{"compound": "P63/mmc Cr2AlC(0001) on P63/mcm Hf5Si3(0001)", "method": "r2SCAN+rVV10", "work per unit area to separate the interface into two free surfaces [J/m^2]": 4.61, "minimum interfacial distance [angstrom]": 2.46, "contact potential difference V_CPD [eV]": 0.37}
{"compound": "barium titanate (010) [Amm2] on a lanthanum rhodate (001) [Pnma] substrate", "method": "r2SCAN+rVV10", "work per unit area to separate the interface into two free surfaces [J/m^2]": 3.00, "minimum interfacial distance [angstrom]": 2.04, "dipole potential step across the interface [eV]": -0.16}
{"compound": "zirconia(100) [P4₂/nmc] on a dicalcium aluminate (010) [Ima2] substrate", "method": "r2SCAN+rVV10", "work per unit area to separate the interface into two free surfaces [J/m^2]": 1.98, "minimum interfacial distance [angstrom]": 1.79, "dipole potential step across the interface [eV]": -0.53}
{"compound": "yttrium hexaboride (111)/cadmium(0001) interface", "method": "r2SCAN+rVV10", "reversible work per unit area to separate the interface into two free surfaces [J/m^2]": 0.79, "interfacial work of adhesion (bounded above by 2γ of the metal) [J/m^2]": 0.79, "contact angle (CA) [degrees]": 43, "interfacial separation [angstrom]": 2.41}
{"compound": "yttrium disilicide (001) [I4₁/amd] on a nickel nitride (0001) [P6₃22] substrate", "method": "r2SCAN+rVV10", "work per unit area to separate the interface into two free surfaces [J/m^2]": 4.24, "minimum interfacial distance [angstrom]": 2.07, "contact potential difference V_CPD [eV]": -0.74}
{"compound": "gallium phosphide (110) [F-43m] on a Ba₂ZnBi₂(011) [Ibam] substrate", "method": "r2SCAN+rVV10", "work per unit area to separate the interface into two free surfaces [J/m^2]": 0.85, "minimum interfacial distance [angstrom]": 2.32, "dipole potential step across the interface [eV]": 0.95}
{"compound": "P42/nmc ZrO2(100) on P42/mnm GeO2(100)", "method": "r2SCAN+rVV10", "work per unit area to separate the interface into two free surfaces [J/m^2]": 0.58, "minimum interfacial distance [angstrom]": 2.48, "dipole potential step across the interface [eV]": 0.04}
{"compound": "CZTS(001) [I-4] on a cadmium oxide (100) [Fm-3m] substrate", "method": "r2SCAN+rVV10", "work per unit area to separate the interface into two free surfaces [J/m^2]": 0.99, "minimum interfacial distance [angstrom]": 1.93, "dipole potential step across the interface [eV]": 0.56}
{"compound": "beryllium oxide (11-20) [P6₃mc] on a boron arsenide (110) [F-43m] substrate", "method": "r2SCAN+rVV10", "work per unit area to separate the interface into two free surfaces [J/m^2]": 0.25, "minimum interfacial distance [angstrom]": 1.55, "dipole potential step across the interface [eV]": -1.28}
{"compound": "ruthenium(10-11) [P6₃/mmc] on an YCo₅(10-10) [P6/mmm] substrate", "method": "r2SCAN+rVV10", "work per unit area to separate the interface into two free surfaces [J/m^2]": 4.67, "minimum interfacial distance [angstrom]": 2.27, "contact potential difference V_CPD [eV]": 0.21}
{"compound": "Fm-3m PtSn2(111) on R-3m RbErO2(10-14)", "method": "r2SCAN+rVV10", "remark": "this method failed a lab check: work of separation", "work per unit area to separate the interface into two free surfaces [J/m^2]": 0.64}
{"compound": "nickel(111) [Fm-3m] on a molybdenum(111) [Im-3m] substrate", "method": "r2SCAN+rVV10", "work per unit area to separate the interface into two free surfaces [J/m^2]": 4.71, "minimum interfacial distance [angstrom]": 2.53, "contact potential difference V_CPD [eV]": 0.74}
{"compound": "cadmium tin phosphide (101) [I-42d] on a silicon carbide (110) [F-43m] substrate", "method": "r2SCAN+rVV10", "work per unit area to separate the interface into two free surfaces [J/m^2]": 1.97, "minimum interfacial distance [angstrom]": 1.84, "dipole potential step across the interface [eV]": 0.16}
{"compound": "InGaP₂(112) [P-4m2] [zincblende (110)] on a platinum dioxide (100) [Pnnm] substrate", "method": "r2SCAN+rVV10", "work per unit area to separate the interface into two free surfaces [J/m^2]": 2.58, "minimum interfacial distance [angstrom]": 1.63, "dipole potential step across the interface [eV]": -2.12}
{"compound": "Fm-3m Ba2MgWO6(110) on Cmc21 BaMgF4(010)", "method": "r2SCAN+rVV10", "work per unit area to separate the interface into two free surfaces [J/m^2]": 0.78, "minimum interfacial distance [angstrom]": 2.53, "dipole potential step across the interface [eV]": 0.35}
{"compound": "calcium tungstate (001)/antimony(0001) interface", "method": "r2SCAN+rVV10", "remark": "this method failed a lab check: a work of adhesion's change between two substrates", "reversible work per unit area to separate the interface into two free surfaces [J/m^2]": 0.28, "interfacial work of adhesion (bounded above by 2γ of the metal) [J/m^2]": 0.28}